{"compound": "YSc4Zr", "space_group": "No. 38", "method": "r²SCAN", "remark": "the magnetic order is undecided", "maximum on-site magnetic moment [μB]": 0.29, "magnetisation μ0M [T]": 0.00, "magnitude of the spin polarization at the Fermi level [%]": 0.00, "energy by which FM order is favored over the best competing order [meV per magnetic atom]": -1}
{"compound": "Gd3Ga2", "space_group": "No. 127", "method": "r²SCAN", "elongation of the Wulff shape": 1, "flatness of the equilibrium crystal shape": 1.01, "Wulff area fraction of the main facet family [%]": 36, "Wulff-shape surface energy Σγ_hkl A_hkl/ΣA_hkl [J m⁻²]": 1.116, "energy of formation for a particle 5 nanometres in size [eV atom⁻¹]": -0.335, "Wulff shape sphericity Ψ": 0.96}